| Formula | Space group | System | Functional | Calculated E_gap [eV] | experiment |
|---|---|---|---|---|---|
| LiSrVO4 (lithium strontium vanadate) | I-4, No. 82 | - | DD-RSH-CAM with spin-orbit coupling | 7.52 | - |
| ordered PbSn0.5Ge0.5Te2 | Cm, No. 8 | - | HSE06 | 0.77 | - |
| TiO(SeO3) | P212121 | - | DD-RSH-CAM with spin-orbit coupling | 5.05 | - |
| SrPb2 | P-3m1, No. 164 | - | HSE06 | 0.00 | - |
| MgIn2GeAsP3 | Cm, No. 8 | - | HSE06 | 1.77 | - |
| La3ScAl2O9 | P-3c1, No. 165 | - | HSE06 | 5.82 | - |
| Cu3VTeS3 | R3m, No. 160 | - | HSE06 | 1.64 | - |
| MgAs2O6 | P-31m, No. 162 | - | HSE06 | 5.29 | - |
| NaAlSi6O(CN2)4N6 | P2_1, No. 4 | - | PBE0 | 6.46 | - |
| NaLiZnGeSe4 | I-4, No. 82 | - | r²SCAN+rVV10 | 2.37 | - |
| rhombohedral potassium niobate | R3m, No. 160 | - | DD-RSH-CAM with spin-orbit coupling | 4.62 | - |
| Ba12CoHf10NbO36 | R3m, No. 160 | spin-unpolarized | r²SCAN+rVV10 | 2.31 | - |
| KBaPbTaO6 | F-43m | - | HSE06 | 3.23 | - |
| PtSn2Se6 | R-3, No. 148 | - | HSE06+D3 | 0.95 | - |
| Na9CoGe6O18 | R3c, No. 161 | - | r²SCAN+rVV10 | 2.31 | - |
| Ba2MgB3C3O9N3 | R3, No. 146 | - | HSE06 | 6.24 | - |
| BiScO4 | I-4m2, No. 119 | - | G0W0 with spin-orbit coupling | 3.04 | - |
| Mg5ZrTa2N8 | Cm, No. 8 | - | HSE06 | 3.96 | - |
| CaTi2O5 | Pmmn, No. 59 | - | r²SCANh | 4.52 | - |
| CeHf7O16 | P-1, No. 2 | - | HSE06 | 3.83 | - |
| BeAl2CSe2 | I-4m2, No. 119 | - | r2SCAN | 1.37 | - |
| LiNbO3-type zinc metastannate | - | - | an optimally tuned hybrid with spin-orbit coupling | 3.70 | band gap = 3.4 eV |
| Y4GaS3 | R-3m | - | PBEsol | 0.00 | - |
| ordered ZnI1.5Br1.5 | C2, No. 5 | - | r²SCANh | 2.91 | - |
| GeSi2H4 | P2_1/c, No. 14 | start: r²SCAN | GW (G0W0 from r²SCAN) | 3.17 | - |
| CuMg2AlS4 | Pmn2_1, No. 31 | - | DD-RSH-CAM with spin-orbit coupling | 4.70 | - |
| Sn2Ge | Pnna, No. 52 | - | HSE06 | 1.20 | - |
| TlSr2LaO4 | P4/mmm | - | HSE06 | 0.00 | - |
| CaAg7Al5 | Imm2 | - | r²SCAN+rVV10 | 0.00 | - |
| Mg13GeO12 | P6_3/mmc, No. 194 | - | r2SCAN | 0.00 | - |
| Ag3VTe4 | P-43m, No. 215 | - | r²SCAN+rVV10 | 0.66 | - |
| Ti3W4C7 | R-3m, No. 166 | - | r2SCAN | 0.00 | - |